{"compound": "MFM capacitor at V = 0 (film: Pca21 Hf0.5Zr0.5O2 (001), both electrodes: TiN (111) with Ti termination)", "system": "8 cation planes thick, ordered alloy, rock-salt TiN strained to fit the film, abrupt single-domain model, polarization counted from cubic fluorite, with 1 O added for each outermost cation at its top interface, polarized away from the top interface", "method": "PBEsol on r2SCAN+rVV10 geometries", "remark": "not checked against measurements; the film became distorted at an interface; the reference film became distorted at an interface", "change in electron barrier height at the top interface relative to the stoichiometric interface [eV]": 0.56}
{"compound": "gallium arsenide (GaAs)", "space_group": "F-43m", "system": "biaxial tension, εxx = εyy, σzz = 0, z ⊥ (100)", "method": "DFT-r2SCAN", "strain energy Es at biaxial strain ε = 22% [meV/atom]": 491.1, "strain energy Es at biaxial strain ε = 22.5% [meV/atom]": 505.8, "strain energy Es at biaxial strain ε = 23% [meV/atom]": 519.4}
{"compound": "gas-phase reaction Hf(CH3)2Cp2 → Hf(CH3)2Cp + Cp", "method": "ωB97M-V//PBE0-D3(BJ)", "remark": "not checked against measurements", "enthalpy of reaction at 298 K [kJ/mol]": 441.7}
{"compound": "indium phosphide (InP)", "space_group": "F-43m", "system": "compression ∥ [111], all other σij = 0", "method": "DFT-r2SCAN", "shortest In–P bond length at peak stress among bonds present in the unstrained crystal [angstrom]": 2.48, "length of the longest original In–P bond at the stress maximum [angstrom]": 2.58}
{"compound": "gas-phase electron-impact dissociative ionization GaH3(AsH3) + e⁻ → H⁺ + GaH2(AsH3) + 2e⁻", "method": "ωB97M-V//ωB97X-D3(BJ)", "remark": "not checked against measurements", "Eth (thermochemical, 0 K) [eV]": 16.90}
{"compound": "AlEt3 adsorbed on bare Si0.5Ge0.5(100), with buckled dimers (p(2×2))", "system": "coverage 0.82 per nm², reacted: split into AlC4H10 (on Ge) and C2H5 (on Si), 1 Al-C bond opened", "method": "HSE06-D3//r2SCAN+rVV10", "remark": "the same calculation in r2SCAN+rVV10 missed its lab check; one random arrangement of the alloy; counts from the monomer, though the vapour can be largely dimers; other products may be lower", "reactive adsorption energy from the gas (negative if exothermic) [eV]": -2.95}
{"compound": "ordered Hf0.5Zr0.5O2", "space_group": "Pc", "system": "oxygen-oxygen pair (O_i–O_i), polar orthorhombic phase, Hf and Zr in alternate (001) planes, charge +1, spin 1/2, about C1 symmetry, nucleus: O with 1 O at 1.43 Å, 2 Hf at 2.08 to 2.15 Å and 1 Zr at 2.74 Å, part of the defect, 3.2 Å from the atom with the most spin", "method": "DFT-HSE06", "remark": "this charge is never the stable one", "isotropic ¹⁷O HFCC [MHz]": -4.00, "¹⁷O dipolar hyperfine coupling T (A∥ = a_iso + 2T) [MHz]": -5.39, "CQ(¹⁷O) [MHz]": -17.3, "quadrupolar asymmetry parameter ηQ": 0.22, "net spin within the atom's Voronoi cell [electrons]": 0.027, "net s-electron spin within the atom's projector augmented-wave sphere [electrons]": 0.001}
{"compound": "XeF2 adsorbed on the W(110)(2×1)-O surface with O in threefold hollows at 1/2 ML", "system": "coverage 0.88 per nm², reacted: split into Xe (unbound) and 2 × F (on W), 2 Xe-F bonds opened", "method": "rev-vdW-DF2", "remark": "not checked against measurements", "reactive adsorption energy from the gas (negative if exothermic) [eV]": -6.16}
{"compound": "LiPt", "space_group": "P-6m2", "system": "(0001)-oriented single crystal, current in the (0001) plane at 90° to [11-20], completely diffuse boundary scattering at the surfaces", "method": "r2SCAN + a Boltzmann size-effect model", "remark": "not checked against measurements; its bulk resistivity comes from a calculation that missed its lab check", "resistivity at 295 K for a film thickness of 5 nm [μΩ·cm]": 4.35, "resistivity at 295 K for a film thickness of 10 nm [μΩ·cm]": 3.95, "resistivity at 295 K for a film thickness of 20 nm [μΩ·cm]": 3.71}
{"compound": "amorphous SiO2 with an areal OH density of 4.1 groups/nm²", "system": "reaction O-H* + (O)2TaCl3* → (O)3TaCl2* + HCl (later ligand exchange; following O-H* + TaCl5 → O-TaCl4* + HCl and then O-H* + O-TaCl4* → (O)2TaCl3* + HCl; the grafted Ta is bonded to two O of the surface), surface supercell of 1.45 nm²", "method": "r2SCAN+rVV10", "remark": "one patch of a glass that a learned potential made", "zero-point correction to the activation barrier [eV]": -0.12}
{"compound": "isolated system of one neutral cobalt atom and one neutral tantalum atom", "system": "lowest electronic state found, unrestricted calculation", "method": "scalar-relativistic r2SCAN", "remark": "spin-contaminated, so the true ground state's may differ", "number of spin-up minus spin-down electrons with the atoms 1 Å apart": 2, "number of spin-up minus spin-down electrons with the atoms 1.1 Å apart": 2, "number of spin-up minus spin-down electrons with the atoms 1.2 Å apart": 0.00, "number of spin-up minus spin-down electrons with the atoms 2 Å apart": 2}
{"compound": "alpha-aluminum oxide", "system": "vacancy-vacancy pair (VAl–VO), most favourable atomic arrangement for each defect charge", "method": "DFT-HSE06", "remark": "not checked against measurements", "relaxation volume (charge state -1, electron reservoir at the VBM) [Å3]": 4.5, "relaxation volume ΔV_rel of the -1 charge state, Fermi energy at the conduction band edge [Å3]": -3.7, "slope of defect formation energy vs. (001) biaxial tensile strain, charge state -1, Fermi level at VBM [meV/%]": -177, "strain sensitivity of the defect formation energy under [100] uniaxial tensile stress, signed minimum over orientations (q = -1, Fermi level at VBM) [meV/%]": -98, "max ∂E_form/∂ε for [100] uniaxial stress, tension positive, maximum taken over orientations, charge state q = -1, εF = VBM [meV/%]": -8}
{"compound": "F-substituted β-Si3N4(0001) (6.0 F/nm² and 6.0 NH/nm² before substitution, 4.0 N/nm² removed, 3 F added per N removed)", "system": "reaction N(surface) + 3/2 F2(g) → 3 F(surface) + 1/2 N2(g), cell area 1.50 nm²", "method": "rev-vdW-DF2//r2SCAN+rVV10", "remark": "not checked against measurements; a rebuilt layer, which a real surface needn't reach", "average reaction energy from zero to this coverage [eV]": -10.00}
{"compound": "V_O containing one H in amorphous In_1Ga_2Zn_1O_x", "system": "q = 0, H–Ga = 1.69 Å, H–In = 2.23 Å, nearest O at 2.56 Å from H", "method": "DFT-r2SCAN", "remark": "a learned potential made the glass", "Bader charge on H [e]": -0.43}
{"compound": "perovskite SrZrO3", "system": "(111) film at 0% biaxial strain, space group Pnma, pseudocubic axes a ≤ b ≤ c, single domain at 0 K and fixed strain", "method": "DFT (LDA)", "remark": "not checked against measurements", "mean zero-frequency dielectric permittivity ε(0)": 33.6, "static dielectric constant εs normal to the film plane": 34.5, "static relative permittivity along the a axis": 35.2, "b-axis static dielectric constant": 32.7, "static εr along c": 32.7}
{"compound": "electron-impact fragmentation of AgCl(CO) gas into the anion AgCl⁻ and the cation CO⁺", "method": "CCSD(T)//ωB97X-D3(BJ)", "remark": "not checked against measurements", "Eth (thermochemical, 0 K) [eV]": 13.57}
{"compound": "amorphous oxide with a metal composition of In:Ga:Zn = 5:1:3", "system": "O atom (bonded to 3 In and 1 Zn; 3.35 Å from the defect) at interstitial H (charge +1; as a hydroxyl; nearest metals In at 2.6 Å, Zn at 2.6 Å, In at 2.6 Å, In at 2.6 Å and In at 2.7 Å)", "method": "DFT-r2SCAN", "remark": "not checked against measurements; a learned potential made the glass; without the cell's charged background, about 0.2 eV higher per unit of positive charge; with the core hole its sign may differ", "O 1s binding energy shift in the initial-state approximation, relative to the O mean in the pristine film [eV]": 0.00, "defect-induced initial-state shift in the O 1s binding energy of the same atom [eV]": 0.21}
{"compound": "CHC(ads) on CO-precovered Rh(111) with a CO areal density of 6.0 × 10^14 cm⁻²", "system": "A = 1.01 nm²", "method": "optB88-vdW//rev-vdW-DF2", "remark": "the same calculation in rev-vdW-DF2 missed its lab check on clean surfaces", "formation energy ΔEf with respect to gaseous CH4 and H2 [eV]": 2.73, "adsorption energy difference from the bare surface (positive if weaker) [eV]": 0.16}
{"compound": "dissociation of adsorbed CF3C(O)CC(CF)O into adsorbed CF2C(O)CC(CF)O and F on Cu(111)", "method": "rev-vdW-DF2", "remark": "this method missed its lab check", "activation energy from the adsorbed reactant [eV]": 0.79}
{"compound": "a single Al adatom on bare cubic TaN(100), distorted", "method": "rev-vdW-DF2", "remark": "the same calculation in r2SCAN+rVV10 missed its lab check on barriers; a soft, vacancy-free slab, unlike the real crystal", "adatom migration barrier for hopping in the most favorable direction [eV]": 0.640, "surface migration energy by the hopping mechanism, second easiest direction [eV]": 0.659}
{"compound": "isolated system of one neutral zinc atom and one neutral iodine atom", "system": "lowest-energy state found, zero impact parameter, as a function of c.m. collision energy", "method": "scalar-relativistic Hartree-Fock", "remark": "not checked against measurements", "closest-approach distance at 1 eV [angstrom]": 2.013, "closest-approach distance at 3 eV [angstrom]": 1.883, "closest-approach distance at 10 eV [angstrom]": 1.660, "closest-approach distance at 30 eV [angstrom]": 1.405, "closest-approach distance at 100 eV [angstrom]": 1.120, "closest-approach distance at 300 eV [angstrom]": 0.887}
{"compound": "gaseous AlF3(OMe2)⁻", "system": "doublet, in loosely held pieces, anion of: (dimethyl ether)trifluoroaluminium", "method": "ωB97X-D3(BJ)", "remark": "the ion is at best metastable", "ZPE [eV]": 2.391}
{"compound": "AlH2Cp adsorbed on Al-terminated RuAl(100)", "method": "optB88-vdW//rev-vdW-DF2", "remark": "the same calculation in rev-vdW-DF2 missed its lab check on binding energies", "harmonic ΔG_ads at 200 °C, 10 Pa [eV]": -1.08, "harmonic ΔG_ads at 300 °C, 10 Pa [eV]": -0.80, "harmonic ΔG_ads at 400 °C, 10 Pa [eV]": -0.52}
{"compound": "MoCl5···Si(OH)(NH2)3 reactant complex leading to Mo(OSi(NH2)3)Cl4 and HCl in the gas phase", "system": "doublet; second reactant: a molecular model of a silanol on nitride; surface modeled: silicon nitride", "method": "ωB97X-D3(BJ)", "ΔS with respect to the free reactants at 298 K and 1 bar [J/(mol K)]": -171.3, "Hirshfeld fragment charge (first reactant) [e]": -0.16, "net spin population (α − β) on the first reactant moiety": 1.00}
{"compound": "a-HfO2 slab with 6.7 surface OH per nm²", "system": "reaction MoCl5 → MoCl4* + Cl* at a full inhibitor layer of acetylacetone (enol) (bound by Hacac + OH* → C5H7O2* + H2O; 3.3 per nm²), less one molecule per cell,, lateral cell area 1.19 nm², under 10 Pa of gas", "method": "transition-state theory on HSE06-D3(BJ)//r2SCAN+rVV10", "remark": "not checked against measurements; from a constrained structure, not a true saddle; its electronic state is in doubt; one patch of a glass that a learned potential made; other bonds change too; the product can fall back, so it assumes a further step that takes 1 s; the top may be a constrained point on the way into the layer; with estimated vibrations", "log10 of the net turnover frequency in s⁻¹ at 250 °C, neglecting competing reactions": 1.7, "log10 of the net turnover frequency in s⁻¹ at 400 °C, neglecting competing reactions": 1.1, "log10 of the net turnover frequency in s⁻¹ at 550 °C, neglecting competing reactions": -1.1}
{"compound": "amorphous Ga2O3", "system": "O atom (bonded to 3 Ga at 1.83 to 1.90 Å) (the higher in coupling of 2 such), defect-free, quenched sample 4", "method": "r2SCAN with semicore states", "remark": "such values missed their lab check; a learned potential made the glass", "C_Q (e²qQ/h) of ¹⁷O [MHz]": 5.27}
{"compound": "bimolecular gas-phase exchange Ga(CH3)3 + TiCl4 → Ga(CH3)2Cl + Ti(CH3)Cl3", "method": "ωB97M-V//ωB97X-D3(BJ)", "Eckart tunnelling correction κ for the highest-energy TS at 100 °C": 1, "Eckart tunnelling correction κ for the highest-energy TS at 200 °C": 1, "Eckart tunnelling correction κ for the highest-energy TS at 300 °C": 1, "Eckart tunnelling correction κ for the highest-energy TS at 400 °C": 1}
{"compound": "an isolated pair of neutral V and Pb atoms", "system": "lowest electronic state found, head-on collision, by centre-of-mass energy", "method": "scalar-relativistic MP2", "remark": "not checked against measurements; lacks spin-orbit coupling, which matters here; less sure, as one determinant describes the pair poorly", "closest-approach distance at 10 eV [angstrom]": 1.723}
{"compound": "gas-phase ligand exchange Ir(MeCp)(chd) + Al(CH3)3 → Ir(CH3)(chd) + Al(MeCp)(CH3)2", "system": "chd: 1,3-cyclohexadiene", "method": "ωB97X-D3(BJ)", "length of the new iridium–carbon bond in the first reaction product [angstrom]": 2.05, "Mayer's bond order for the new iridium-carbon bond in the first-listed product": 0.97, "Hirshfeld charge of Ir in the first product [e]": 0.17, "r_Al–C (new bond in product 2) [angstrom]": 2.25, "MBO of the newly formed Al–C bond in product 2": 1.84, "Al Hirshfeld charge (product 2) [e]": 0.49}
{"compound": "atomic Nb adsorbed on the Si-terminated surface of (10-10)-oriented C40 NbSi2", "system": "top atoms rearranged into the most stable geometry found in the bulk-terminated surface cell", "method": "DFT-r2SCAN", "remark": "not checked against measurements; its lowest form is Nb on Si's site plus Si adatom; a lower path may exist; may not be converged with the cell's size; uses lower magnetic states in which it wasn't relaxed", "Vineyard prefactor for hopping along [010] [THz]": 62, "imaginary frequency of the transition state for diffusion along [010] (absolute value) [THz]": 3.1}
{"compound": "amorphous InGaZnO4 of low density (4.75 g/cm³)", "system": "Zn atom (neighbours O at 1.96, 1.97, 2.02 and 2.11 Å; nearest metal Zn at 2.99 Å; 4.05 Å from the defect) at an O vacancy (charge +1; the missing O was bonded to 1 In, 1 Ga and 1 Zn; nearest metals In at 1.8 Å, Zn at 2.0 Å, Ga at 2.8 Å, In at 3.6 Å and Zn at 4.0 Å)", "method": "DFT-r2SCAN", "remark": "not checked against measurements; a learned potential made the glass; the isotropic part lacks core polarization; this form is never the stable one in HSE06", "A_iso(⁶⁷Zn) [MHz]": -5.6, "smallest-magnitude principal value of the ⁶⁷Zn hyperfine tensor [MHz]": -5.3, "⁶⁷Zn hyperfine principal value (intermediate in magnitude) [MHz]": -5.5, "⁶⁷Zn hyperfine principal value (largest in magnitude) [MHz]": -5.9}
{"compound": "otherwise H-covered 4H-SiC(000-1) with bilayer steps", "system": "reaction CH3* + H* → CH2* + H2(g) (elimination from an adsorbed fragment; the group's H leaves with the other site's H, and its C atom bonds to that site) at an atom of a step's edge and the lower terrace's nearest (Si-CH3 and C-H), 2.62 nm² cell", "method": "transition-state theory on ωB97M-V//r2SCAN+rVV10", "remark": "not checked against measurements", "log k (base 10, s⁻¹), 1100 °C": -2.2, "log k (base 10, s⁻¹), 1350 °C": 0.5, "log k (base 10, s⁻¹), 1600 °C": 2.5}